First-principles data

Q: What does PET-OMAD-S (machine-learned potential) give for monoclinic RbInI<sub>4</sub>O<sub>12</sub> (C2) ((001) biaxial strain, ε = +0.5%)?
A: The volume is 17 Å³ per atom.

Q: What does r²SCAN give for monoclinic WSn<sub>3</sub>S<sub>5</sub>Se<sub>3</sub> (Cm)?
A: The density of states within about 0.4 eV of the Fermi level is 0.384 states/eV per atom.

Task: estimate the r²SCAN result for orthorhombic AgAuGa<sub>8</sub> (C222).
Answer: formation energy 0.0 eV per atom

Q: What does GAM give for rhombohedral Pb<sub>4</sub>CdSe<sub>2</sub>Te<sub>3</sub> (R3m)?
A: The volume is 37 Å³ per atom.

Q: What does CAM-B3LYP give for triclinic C<sub>16</sub>H<sub>11</sub>ClO (P1) ((001) biaxial strain, ε = +1%)?
A: The calculated band gap is 5.8 eV.

Q: What does r²SCAN give for monoclinic CdAl<sub>4</sub>As<sub>2</sub>P<sub>2</sub>S (Pm) ((001) biaxial strain, ε = +0.75%)?
A: The calculated smallest direct gap is 1.984 eV.

Q: What does MACE-MPA-0 (machine-learned potential) give for trigonal AuNi<sub>2</sub>InSn<sub>4</sub> (P-3m1)?
A: The bulk modulus is 75 GPa.

Q: What does r²SCAN give for orthorhombic CsTlPdSe<sub>2</sub> (Imm2)?
A: The volume is 31 Å³ per atom.

Q: What does r²SCAN give for orthorhombic PbTaNO<sub>2</sub> (Imma) (same cell size and shape as BaTaNO<sub>2</sub>)?
A: The hole mass (harmonic mean over directions) is 0.378 m_e.

Task: estimate the GGA-PBEsol result for tetragonal MnAl<sub>2</sub>B<sub>2</sub> (P4/mbm).
Answer: bulk modulus 202 GPa

In the lab, Mn0.50Zn0.50 (alloy, β1, CsCl type, Pm-3m) shows an ordered moment of 3.4 μB (for Mn, canted, total Mn moment, neutron diffraction).
Q: What does mBEEF give for tetragonal MnZn (P4/mmm) (parallel spins)?
A: The density of states within about 0.4 eV of the Fermi level is 0.518 states/eV per atom, the spin polarisation near the Fermi level is -39.89 % and the largest spin moment on one atom is 3.854 μB.

Q: What does vdW-DF-cx give for trigonal CaZn<sub>7</sub>O<sub>8</sub> (P3m1)?
A: The electron effective mass is 0.20 electron masses.